First-principles data

- BaNiCuGa (space group R3m): r²SCAN elastic shear modulus 22.5 GPa, E-modulus 60.3 GPa, Poisson ratio 0.34, calculated density 6.32 g/cc, B 60.2 GPa, universal anisotropy index A^U 4.0
- TaRuB (space group Pbam): r²SCAN elastic shear modulus 134 GPa, E-modulus 352 GPa, Poisson ratio 0.31, calculated density 13.4 g/cc, B 306 GPa, universal anisotropy index A^U 2.6
- SrBiSb (space group P21/m): r2SCAN+rVV10 elastic shear modulus 18.5 GPa, E-modulus 47.2 GPa, Poisson ratio 0.27, calculated density 7.03 g/cc, B 33.7 GPa, universal anisotropy index A^U 0.90
- BaIrGa2 (space group Cmcm): r²SCAN elastic shear modulus 27.6 GPa, E-modulus 72.7 GPa, Poisson ratio 0.32, calculated density 8.35 g/cc, B 63.4 GPa, universal anisotropy index A^U 1.4
- C10H10O2S2 (space group C2/c): r2SCAN+rVV10 elastic shear modulus 5.8 GPa, E-modulus 15.3 GPa, Poisson ratio 0.31, calculated density 1.55 g/cc, B 11.7 GPa, universal anisotropy index A^U 5.6
- MgZn2S3 (space group Imm2): r²SCAN elastic shear modulus 29.1 GPa, E-modulus 76.9 GPa, Poisson ratio 0.32, calculated density 3.38 g/cc, B 71.4 GPa, universal anisotropy index A^U 1.0
- Zr6TaIn5 (space group Cmmm): r²SCAN elastic shear modulus 42.4 GPa, E-modulus 112 GPa, Poisson ratio 0.32, calculated density 8.29 g/cc, B 105 GPa, universal anisotropy index A^U 2.7
- La2MnN3 (space group Immm): r²SCAN elastic shear modulus 82.7 GPa, E-modulus 209 GPa, Poisson ratio 0.26, calculated density 6.80 g/cc, B 147 GPa, universal anisotropy index A^U 0.16
- MgVPd6 (space group P4/mmm): r²SCAN elastic shear modulus 62.6 GPa, E-modulus 166 GPa, Poisson ratio 0.33, calculated density 10 g/cc, B 161 GPa, universal anisotropy index A^U 1.5
- TaMo4Se10 (space group P1): r2SCAN+rVV10 elastic shear modulus 34.2 GPa, E-modulus 84.1 GPa, Poisson ratio 0.23, calculated density 7.24 g/cc, B 40.8 GPa, universal anisotropy index A^U 3.6
- CdBeSe2 (space group Pna21): r²SCAN elastic shear modulus 29.1 GPa, E-modulus 75.8 GPa, Poisson ratio 0.30, calculated density 5.22 g/cc, B 63.5 GPa, universal anisotropy index A^U 0.18
- Co2Pt9Cu (space group P4/mmm): r²SCAN elastic shear modulus 90.6 GPa, E-modulus 242 GPa, Poisson ratio 0.33, calculated density 18.5 g/cc, B 243 GPa, universal anisotropy index A^U 0.29